First-principles data

At the RPBE on r2SCAN geometries level, the recoil ejection of AlF from the surface of aluminum (100) (clean starting surface, added fluorine coverage 3.1 nm⁻²) (kick along the outward normal to the group AlF as a whole with ligands that it shared with its neighbours, which has 7 Al-Al and 1 F-Al bonds to the surface and whose Al lies 3.82 Å below the highest atom, 1.27 nm² cell at 0 K) (remark: the same calculation in r2SCAN missed its lab check on differences between elements' cohesive energies) shows an E$_{removal}$ (neutral AlF to infinite separation, unrelaxed) of 3.87 eV.

According to r2SCAN on r2SCAN+rVV10 geometries, intact adsorbed PH3 on hydroxylated monoclinic HfO$_{2}$ (001) facet with 7.6 μ-OH groups per nm² (surface coverage 0.95 nm⁻²) has an E$_{vac}$(with adsorbate) − E$_{vac}$(without adsorbate) of -0.45 eV.

At the TASK level, the nitrogen-vacancy–hydrogen complex near the interface of Si$_{3}$N$_{4}$-capped polar Al$_{0.25}$Ga$_{0.75}$N (1.2 Å into amorphous Si$_{3}$N$_{4}$ from interface 1 (metal-polar Al$_{0.25}$Ga$_{0.75}$N(0001)/Si$_{3}$N$_{4}$)) (remark: one site in one model; one charge is only metastable; the glass itself may hold the carrier; the passivant doesn't stay bonded at the defect; its depth differs with its charge; the same calculation in HSE06 missed its lab check) shows a +4/+3 CTL relative to the Al$_{0.25}$Ga$_{0.75}$N VBM of 0.33 eV, a +4/+2 CTL relative to the Al$_{0.25}$Ga$_{0.75}$N VBM of 0.06 eV and a +3/+2 CTL relative to the Al$_{0.25}$Ga$_{0.75}$N VBM of -0.20 eV.

According to HSE06 hybrid DFT, C_i near the nitrided SiO$_{2}$/4H-SiC(11$\bar{2}$0) interface (distance 0.9 Å into a-SiO$_{2}$ from interface 2, bonding: 1 N (q = +2), 1 H + 1 O + 2 Si (q = -2)) (remark: one site in one model; the defect moves or rebonds away from this site) has a total spin moment in charge state -1 of 1 μB, a shortest bond distance from the C atom, to a neighbouring H, charge state -1 of 1.077 Å, an IAO-based partial atomic charge on C at total charge -1 of -0.30 e and a largest local magnetic moment by Hirshfeld analysis, on C, charge state -1 of 0.56 μB.

According to ωB97X-D3(BJ), gaseous Co(vtms)(CO)2(NO)⁻ (doublet, anion of: dicarbonyl(nitrosyl)(vinyltrimethylsilane)cobalt) has a Hirshfeld spin population on the vinyltrimethylsilane ligand of 0.12, a minimum Hirshfeld spin population of an individual coordinated CO of 0.06, a maximum Hirshfeld spin on an individual carbonyl ligand of 0.09 and a nitrosyl ligand spin population (Hirshfeld) of 1.44.

According to r2SCAN meta-GGA, an extra Ar atom in amorphous Ru50Ta50 (in one cell, at the most stable site, with nearby atoms Ta 2.55, Ru 2.63, Ta 2.64, Ta 2.76, Ru 2.89, Ta 2.90, Ta 3.24 Å away, without zero-point energy) (remark: not checked against measurements; a most stable site has a host atom moved to another place, and a lower one may have been missed; a learned potential made the glass) has a solution energy at the most stable site per atom, relative to Ar gas of 6.40 eV.

According to PBEsol ΔSCF on r2SCAN geometries, an O atom (bonded to 3 Hf at 2.09 to 2.16 Å and 1 Ti at 2.32 Å; bonded to the added Ti; 4.3 Å into the monoclinic HfO2(010) from the electrode's outer plane) at Ti on Hf's site (3.2 Å into the monoclinic HfO2(010) from the electrode's outer plane) in a stack of monoclinic HfO2(010) between Mo(110) electrodes with 5.6 more O per nm² (remark: atoms' shifts narrowly missed their lab check; one small model of the interface; the oxide's binding energies are probably too high) has a Fermi-level-referenced O 1s binding energy (calibrated with one measured line) of 530.98 eV.

According to one-shot HSE06 on r2SCAN+rVV10 orbitals and geometries, a free-standing (100) film of 7 cation layers cut from rock salt (Fm-3m) MgO (3×3 cell, bare, doped with 1 Zn for Mg per 79 Å² cell, dopants in the middle layers) (remark: not checked against measurements; the k-mesh can miss a band edge) has an E$_{vac}$ − E$_{VBM}$ averaged over both surfaces of 6.26 eV, a χ (mean of both faces) of 1.16 eV and a computed E$_{g}$ (counting any surface states) of 5.10 eV.